Calculated properties

r²SCAN on HSE06 geometries predicts that the Au_Si–Se_Si center in diamond cubic silicon (charge 0, spin 1/2, about Cs symmetry, nucleus: Si with 4 Si at 2.36 to 2.37 Å, 5.9 Å from the atom with the most spin, mean of 2 alike) (remark: sensitive to the k-mesh; the isotropic part lacks core polarization) has a ²⁹Si isotropic hyperfine coupling constant of -35.5 MHz and a ²⁹Si anisotropic hyperfine parameter b (with A∥ = a + 2b) of -4.45 MHz.
DD-PBE0 on HSE06 geometries predicts that the Mg_Si–O_i center in 4H-silicon carbide (4H polytype, charge +1, spin 1/2, on the quasi-cubic site of Si, about C1 symmetry, nucleus: Si with 4 C at 1.86 to 1.90 Å, 1.87 Å from the atom with the most spin) (remark: the isotropic part lacks core polarization) has a ²⁹Si isotropic hyperfine coupling constant of 24.7 MHz and a ²⁹Si anisotropic hyperfine parameter b (with A∥ = a + 2b) of 0.48 MHz.